Calculated properties

Crystal, System, Functional, Remark, Electron-impact TICS at 10 eV [Å²], Electron-impact TICS at 12 eV [Å²], Electron-impact TICS at 15 eV [Å²], Electron-impact TICS at 20 eV [Å²], Electron-impact TICS at 30 eV [Å²], Electron-impact TICS at 50 eV [Å²]
gaseous MoCl2I, name: dichloroiodomolybdenum, binary-encounter-Bethe (BEB) theory on G0W0 levels//ωB97X-D3(BJ), not checked against measurements, 0.151, 1.06, 3.91, 8.32, 13.6, 17.0
gaseous InMe2Cl, name: chlorodimethylindium, binary-encounter-Bethe (BEB) theory on G0W0 levels//ωB97X-D3(BJ), not checked against measurements, 0.0139, 0.678, 2.39, 5.78, 10.2, 13.8
gaseous SbMe2(OSiMe3), name: dimethyl(trimethylsiloxo)antimony, binary-encounter-Bethe (BEB) theory on Hartree-Fock orbitals with an ωB97M-V threshold, not checked against measurements, 0.372, 1.09, 2.91, 8.31, 15.9, 22.0
gaseous GaH2(NEt2), name: (diethylamido)dihydridogallium, binary-encounter-Bethe (BEB) theory on G0W0 levels//ωB97X-D3(BJ), not checked against measurements, 0.257, 0.785, 2.61, 6.72, 12.6, 17.3